According to r²SCAN+rVV10, a ferroelectric Pca2_1 Hf0.5Zr0.5O2(111) film sandwiched between Ru(0001) electrodes under short-circuit conditions (6 cation planes thick, ordered alloy, hcp Ru strained to fit the film, abrupt single-domain model, polarization counted from cubic fluorite, with Mo in place of the metal of the electrode's first plane at its top interface, polarized away from the top interface, at the interface that the polarization points toward) (remark: not checked against measurements) has a number of contacts per unit area between film Hf and electrode Ru atoms of 13.3 per nm², a shortest distance from a film hafnium atom to an electrode ruthenium atom of 2.94 angstrom and an average contact length d_avg from hafnium in the film to ruthenium in the electrode of 3.25 angstrom.
At the r²SCAN+rVV10 level, a shorted capacitor of polar (Pca21) Hf0.5Zr0.5O2 (001) between O-ended RuO2(100) electrodes (8 cation planes thick, ordered alloy, rutile RuO2 strained to fit the film, abrupt single-domain model, polarization counted from cubic fluorite, with 1/2 N added for each outermost cation at its top interface, polarized toward the top interface, at the interface that the polarization points away from) (remark: not checked against measurements) shows a number of contacts per unit area between film Hf and electrode Ru atoms of 6.3 per nm², a shortest distance from a film hafnium atom to an electrode ruthenium atom of 3.08 angstrom and an average contact length d_avg from hafnium in the film to ruthenium in the electrode of 3.24 angstrom.